Relaxed structures from a DFT study of SiF3CH3 adsorbed on Co/Si-terminated CoSi2(110)

They can include metastable forms and reference structures, such as a clean host or a free molecule. Learned potentials proposed many of the starting structures, and made any amorphous part.

A slab (CCo30F3H3Si61), relaxed in rev-vdW-DF2 with the first 54 atoms held:
98
Lattice="11.3475 0 0 -3.7825 10.6985 0 0 0 25" pbc="T T F"
Co 0 0 6
Si 6.935 0.446 6
Si 9.456 1.337 6
Co 5.043 1.783 6
Si 0.63 2.229 6
Si 3.152 3.12 6
Co -1.261 3.566 6
Si 5.674 4.012 6
Si 8.195 4.904 6
Co 3.783 5.349 6
Si -0.63 5.795 6
Si 1.891 6.687 6
Co -2.522 7.132 6
Si 4.413 7.578 6
Si 6.935 8.47 6
Co 2.522 8.915 6
Si -1.891 9.361 6
Si 0.63 10.253 6
Si 1.261 0.446 7.891
Co 8.195 0.892 7.891
Si 3.783 1.337 7.891
Si 6.304 2.229 7.891
Co 1.891 2.675 7.891
Si 8.826 3.12 7.891
Si 0 4.012 7.891
Co 6.935 4.458 7.891
Si 2.522 4.904 7.891
Si 5.043 5.795 7.891
Co 0.63 6.241 7.891
Si 7.565 6.687 7.891
Si -1.261 7.578 7.891
Co 5.674 8.024 7.891
Si 1.261 8.47 7.891
Si 3.782 9.361 7.891
Co -0.63 9.807 7.891
Si 6.304 10.253 7.891
Co 0 0 9.783
Si 6.935 0.446 9.783
Si 9.456 1.337 9.783
Co 5.043 1.783 9.783
Si 0.63 2.229 9.783
Si 3.152 3.12 9.783
Co -1.261 3.566 9.783
Si 5.674 4.012 9.783
Si 8.195 4.904 9.783
Co 3.783 5.349 9.783
Si -0.63 5.795 9.783
Si 1.891 6.687 9.783
Co -2.522 7.132 9.783
Si 4.413 7.578 9.783
Si 6.935 8.47 9.783
Co 2.522 8.915 9.783
Si -1.891 9.361 9.783
Si 0.63 10.253 9.783
Co 1.892 2.675 11.609
Co 0.63 6.243 11.608
Co -0.629 9.806 11.609
Si 1.262 0.446 11.694
Co 8.195 0.89 11.695
Si 3.78 1.335 11.692
Si 6.29 2.225 11.691
Si 8.838 3.123 11.688
Si 0.005 4.015 11.689
Co 6.933 4.46 11.697
Si 2.521 4.904 11.695
Si 5.025 5.796 11.694
Si 7.577 6.697 11.692
Si -1.261 7.579 11.694
Co 5.673 8.024 11.673
Si 1.262 8.47 11.696
Si 3.769 9.352 11.694
Si 6.321 10.252 11.693
Si 6.847 0.416 13.489
Si 9.546 1.366 13.486
Si 5.583 3.983 13.488
Si 8.288 4.935 13.482
Si 4.363 7.563 13.51
Si 6.985 8.485 13.509
Co 0.028 0.001 13.565
Co 5.011 1.772 13.56
Si 0.7 2.249 13.565
Si 3.081 3.099 13.568
Co -1.229 3.577 13.555
Co 3.753 5.348 13.567
Si -0.563 5.826 13.568
Si 1.819 6.661 13.564
Co -2.499 7.148 13.564
Co 2.5 8.901 13.567
Si -1.821 9.387 13.562
Si 0.564 10.222 13.569
H -1.068 3.661 16.262
F 7.994 1.584 16.641
F 7.214 4.024 16.638
C 9.942 3.552 17.306
Si 8.196 2.994 17.36
H -0.749 2.823 17.803
H -1.292 4.525 17.805
F 7.669 2.828 18.851

A slab (CCo30F3H3Si61), relaxed in rev-vdW-DF2 with the first 54 atoms held:
98
Lattice="11.3475 0 0 -3.7825 10.6985 0 0 0 25" pbc="T T F"
Co 0 0 6
Si 6.935 0.446 6
Si 9.456 1.337 6
Co 5.043 1.783 6
Si 0.63 2.229 6
Si 3.152 3.12 6
Co -1.261 3.566 6
Si 5.674 4.012 6
Si 8.195 4.904 6
Co 3.783 5.349 6
Si -0.63 5.795 6
Si 1.891 6.687 6
Co -2.522 7.132 6
Si 4.413 7.578 6
Si 6.935 8.47 6
Co 2.522 8.915 6
Si -1.891 9.361 6
Si 0.63 10.253 6
Si 1.261 0.446 7.891
Co 8.195 0.892 7.891
Si 3.783 1.337 7.891
Si 6.304 2.229 7.891
Co 1.891 2.675 7.891
Si 8.826 3.12 7.891
Si 0 4.012 7.891
Co 6.935 4.458 7.891
Si 2.522 4.904 7.891
Si 5.043 5.795 7.891
Co 0.63 6.241 7.891
Si 7.565 6.687 7.891
Si -1.261 7.578 7.891
Co 5.674 8.024 7.891
Si 1.261 8.47 7.891
Si 3.782 9.361 7.891
Co -0.63 9.807 7.891
Si 6.304 10.253 7.891
Co 0 0 9.783
Si 6.935 0.446 9.783
Si 9.456 1.337 9.783
Co 5.043 1.783 9.783
Si 0.63 2.229 9.783
Si 3.152 3.12 9.783
Co -1.261 3.566 9.783
Si 5.674 4.012 9.783
Si 8.195 4.904 9.783
Co 3.783 5.349 9.783
Si -0.63 5.795 9.783
Si 1.891 6.687 9.783
Co -2.522 7.132 9.783
Si 4.413 7.578 9.783
Si 6.935 8.47 9.783
Co 2.522 8.915 9.783
Si -1.891 9.361 9.783
Si 0.63 10.253 9.783
Co 1.89 2.675 11.613
Co 0.627 6.241 11.61
Co -0.632 9.805 11.608
Si 1.259 0.445 11.697
Co 8.196 0.891 11.685
Si 3.782 1.335 11.693
Si 6.29 2.228 11.691
Si 8.84 3.126 11.693
Si -0.003 4.013 11.697
Co 6.936 4.461 11.676
Si 2.522 4.905 11.694
Si 5.029 5.792 11.693
Si 7.585 6.694 11.704
Si -1.268 7.576 11.706
Co 5.677 8.023 11.673
Si 1.26 8.469 11.694
Si 3.77 9.354 11.692
Si 6.32 10.255 11.694
Si 6.861 0.421 13.495
Si 9.527 1.361 13.498
Si 5.614 3.994 13.504
Si 8.251 4.916 13.502
Si 4.36 7.563 13.508
Si 6.98 8.487 13.508
Co 0.022 0.003 13.57
Co 5.02 1.778 13.561
Si 0.692 2.252 13.563
Si 3.09 3.1 13.561
Co -1.24 3.577 13.569
Co 3.762 5.345 13.564
Si -0.558 5.817 13.564
Si 1.826 6.659 13.563
Co -2.5 7.141 13.589
Co 2.5 8.903 13.563
Si -1.821 9.391 13.557
Si 0.566 10.228 13.565
H 0.285 8.221 16.225
F 8.76 7.039 16.468
F -2.397 9.506 17.123
C -0.008 7.958 17.253
Si -1.827 8.054 17.445
H 0.351 6.941 17.463
H 0.49 8.653 17.944
F -2.295 7.686 18.92

A slab (CCo30F3H3Si61), relaxed in rev-vdW-DF2 with the first 54 atoms held:
98
Lattice="11.3475 0 0 -3.7825 10.6985 0 0 0 25" pbc="T T F"
Co 0 0 6
Si 6.935 0.446 6
Si 9.456 1.337 6
Co 5.043 1.783 6
Si 0.63 2.229 6
Si 3.152 3.12 6
Co -1.261 3.566 6
Si 5.674 4.012 6
Si 8.195 4.904 6
Co 3.783 5.349 6
Si -0.63 5.795 6
Si 1.891 6.687 6
Co -2.522 7.132 6
Si 4.413 7.578 6
Si 6.935 8.47 6
Co 2.522 8.915 6
Si -1.891 9.361 6
Si 0.63 10.253 6
Si 1.261 0.446 7.891
Co 8.195 0.892 7.891
Si 3.783 1.337 7.891
Si 6.304 2.229 7.891
Co 1.891 2.675 7.891
Si 8.826 3.12 7.891
Si 0 4.012 7.891
Co 6.935 4.458 7.891
Si 2.522 4.904 7.891
Si 5.043 5.795 7.891
Co 0.63 6.241 7.891
Si 7.565 6.687 7.891
Si -1.261 7.578 7.891
Co 5.674 8.024 7.891
Si 1.261 8.47 7.891
Si 3.782 9.361 7.891
Co -0.63 9.807 7.891
Si 6.304 10.253 7.891
Co 0 0 9.783
Si 6.935 0.446 9.783
Si 9.456 1.337 9.783
Co 5.043 1.783 9.783
Si 0.63 2.229 9.783
Si 3.152 3.12 9.783
Co -1.261 3.566 9.783
Si 5.674 4.012 9.783
Si 8.195 4.904 9.783
Co 3.783 5.349 9.783
Si -0.63 5.795 9.783
Si 1.891 6.687 9.783
Co -2.522 7.132 9.783
Si 4.413 7.578 9.783
Si 6.935 8.47 9.783
Co 2.522 8.915 9.783
Si -1.891 9.361 9.783
Si 0.63 10.253 9.783
Co 1.891 2.676 11.608
Co 0.632 6.24 11.609
Co -0.629 9.807 11.609
Si 1.266 0.449 11.689
Co 8.194 0.893 11.696
Si 3.782 1.337 11.695
Si 6.286 2.229 11.694
Si 8.838 3.13 11.692
Si 0 4.013 11.694
Co 6.934 4.457 11.674
Si 2.523 4.903 11.695
Si 5.029 5.786 11.694
Si 7.582 6.686 11.693
Si -1.26 7.578 11.694
Co 5.674 8.022 11.695
Si 1.259 8.467 11.692
Si 3.768 9.357 11.691
Si 6.316 10.255 11.688
Si 6.844 0.417 13.488
Si 9.547 1.368 13.483
Si 5.623 3.996 13.51
Si 8.246 4.919 13.509
Si 4.325 7.549 13.489
Si 7.025 8.498 13.485
Co 0.032 0.011 13.556
Co 5.014 1.781 13.567
Si 0.697 2.26 13.568
Si 3.08 3.095 13.564
Co -1.238 3.581 13.564
Co 3.761 5.335 13.567
Si -0.56 5.82 13.562
Si 1.824 6.656 13.569
Co -2.493 7.134 13.565
Co 2.49 8.905 13.56
Si -1.822 9.382 13.565
Si 0.56 10.232 13.568
H 0.179 0.079 16.268
F 8.454 0.371 16.644
F 5.509 8.649 16.644
C 7.409 10.661 17.312
Si 5.677 10.062 17.364
H -0.066 0.939 17.81
H -3.265 9.949 17.809
F 5.154 9.882 18.856

A slab (CCo30F3H3Si61), relaxed in rev-vdW-DF2 with the first 54 atoms held:
98
Lattice="11.3475 0 0 -3.7825 10.6985 0 0 0 25" pbc="T T F"
Co 0 0 6
Si 6.935 0.446 6
Si 9.456 1.337 6
Co 5.043 1.783 6
Si 0.63 2.229 6
Si 3.152 3.12 6
Co -1.261 3.566 6
Si 5.674 4.012 6
Si 8.195 4.904 6
Co 3.783 5.349 6
Si -0.63 5.795 6
Si 1.891 6.687 6
Co -2.522 7.132 6
Si 4.413 7.578 6
Si 6.935 8.47 6
Co 2.522 8.915 6
Si -1.891 9.361 6
Si 0.63 10.253 6
Si 1.261 0.446 7.891
Co 8.195 0.892 7.891
Si 3.783 1.337 7.891
Si 6.304 2.229 7.891
Co 1.891 2.675 7.891
Si 8.826 3.12 7.891
Si 0 4.012 7.891
Co 6.935 4.458 7.891
Si 2.522 4.904 7.891
Si 5.043 5.795 7.891
Co 0.63 6.241 7.891
Si 7.565 6.687 7.891
Si -1.261 7.578 7.891
Co 5.674 8.024 7.891
Si 1.261 8.47 7.891
Si 3.782 9.361 7.891
Co -0.63 9.807 7.891
Si 6.304 10.253 7.891
Co 0 0 9.783
Si 6.935 0.446 9.783
Si 9.456 1.337 9.783
Co 5.043 1.783 9.783
Si 0.63 2.229 9.783
Si 3.152 3.12 9.783
Co -1.261 3.566 9.783
Si 5.674 4.012 9.783
Si 8.195 4.904 9.783
Co 3.783 5.349 9.783
Si -0.63 5.795 9.783
Si 1.891 6.687 9.783
Co -2.522 7.132 9.783
Si 4.413 7.578 9.783
Si 6.935 8.47 9.783
Co 2.522 8.915 9.783
Si -1.891 9.361 9.783
Si 0.63 10.253 9.783
Co 1.889 2.674 11.608
Co 0.628 6.239 11.609
Co -0.632 9.807 11.613
Si 1.258 0.446 11.697
Co 8.198 0.895 11.672
Si 3.783 1.338 11.694
Si 6.291 2.224 11.693
Si 8.847 3.126 11.704
Si -0.007 4.01 11.706
Co 6.938 4.456 11.678
Si 2.521 4.902 11.693
Si 5.031 5.789 11.691
Si 7.581 6.69 11.694
Si -1.262 7.578 11.696
Co 5.674 8.025 11.685
Si 1.261 8.468 11.693
Si 3.768 9.361 11.691
Si 6.319 10.26 11.694
Si 6.883 0.431 13.509
Si 9.503 1.347 13.509
Si 5.613 3.994 13.503
Si 8.249 4.925 13.502
Si 4.339 7.553 13.495
Si 7.006 8.492 13.498
Co 0.018 0.011 13.57
Co 5.024 1.776 13.564
Si 0.704 2.252 13.557
Si 3.088 3.092 13.564
Co -1.238 3.572 13.589
Co 3.759 5.338 13.562
Si -0.561 5.826 13.563
Si 1.828 6.665 13.563
Co -2.498 7.137 13.57
Co 2.499 8.913 13.562
Si -1.83 9.386 13.564
Si 0.568 10.232 13.56
H 1.629 4.492 16.218
F 9.995 3.6 16.463
F 0.359 1.815 17.126
C 1.227 4.527 17.241
Si -0.12 3.301 17.441
H 0.856 5.544 17.431
H 2.046 4.317 17.944
F -0.714 3.297 18.916

A slab (CCo30F3H3Si61), relaxed in rev-vdW-DF2 with the first 54 atoms held:
98
Lattice="11.3475 0 0 -3.7825 10.6985 0 0 0 25" pbc="T T F"
Co 0 0 6
Si 6.935 0.446 6
Si 9.456 1.337 6
Co 5.043 1.783 6
Si 0.63 2.229 6
Si 3.152 3.12 6
Co -1.261 3.566 6
Si 5.674 4.012 6
Si 8.195 4.904 6
Co 3.783 5.349 6
Si -0.63 5.795 6
Si 1.891 6.687 6
Co -2.522 7.132 6
Si 4.413 7.578 6
Si 6.935 8.47 6
Co 2.522 8.915 6
Si -1.891 9.361 6
Si 0.63 10.253 6
Si 1.261 0.446 7.891
Co 8.195 0.892 7.891
Si 3.783 1.337 7.891
Si 6.304 2.229 7.891
Co 1.891 2.675 7.891
Si 8.826 3.12 7.891
Si 0 4.012 7.891
Co 6.935 4.458 7.891
Si 2.522 4.904 7.891
Si 5.043 5.795 7.891
Co 0.63 6.241 7.891
Si 7.565 6.687 7.891
Si -1.261 7.578 7.891
Co 5.674 8.024 7.891
Si 1.261 8.47 7.891
Si 3.782 9.361 7.891
Co -0.63 9.807 7.891
Si 6.304 10.253 7.891
Co 0 0 9.783
Si 6.935 0.446 9.783
Si 9.456 1.337 9.783
Co 5.043 1.783 9.783
Si 0.63 2.229 9.783
Si 3.152 3.12 9.783
Co -1.261 3.566 9.783
Si 5.674 4.012 9.783
Si 8.195 4.904 9.783
Co 3.783 5.349 9.783
Si -0.63 5.795 9.783
Si 1.891 6.687 9.783
Co -2.522 7.132 9.783
Si 4.413 7.578 9.783
Si 6.935 8.47 9.783
Co 2.522 8.915 9.783
Si -1.891 9.361 9.783
Si 0.63 10.253 9.783
Co 8.194 0.892 11.609
Co 6.933 4.459 11.609
Co 5.674 8.022 11.608
Si 1.249 0.443 11.688
Si 3.797 1.341 11.691
Si 6.306 2.231 11.692
Co 1.891 2.677 11.695
Si 8.824 3.121 11.694
Si -0.017 4.013 11.693
Si 2.535 4.913 11.694
Si 5.042 5.795 11.696
Co 0.631 6.241 11.673
Si 7.565 6.686 11.694
Si -1.273 7.568 11.692
Si 1.279 8.469 11.694
Si 3.783 9.361 11.695
Co -0.629 9.805 11.697
Si 6.299 10.249 11.689
Si 0.54 2.2 13.485
Si 3.24 3.15 13.489
Si -0.681 5.78 13.509
Si 1.941 6.702 13.51
Si -1.983 9.33 13.482
Si 0.722 10.281 13.488
Si 7.005 0.467 13.568
Si 9.387 1.317 13.565
Co 5.075 1.794 13.56
Co 10.058 3.565 13.565
Si 5.74 4.043 13.569
Si 8.125 4.878 13.562
Co 3.804 5.364 13.567
Co 8.803 7.117 13.564
Si 4.485 7.603 13.564
Si 6.868 8.438 13.568
Co 2.551 8.917 13.567
Co 7.533 10.688 13.556
H 7.382 10.601 16.275
F -0.885 10.316 16.636
F 2.045 2.033 16.653
C 0.161 0.005 17.318
Si 1.889 0.615 17.367
H 10.833 0.703 17.832
H 7.646 9.719 17.801
F 2.417 0.79 18.857
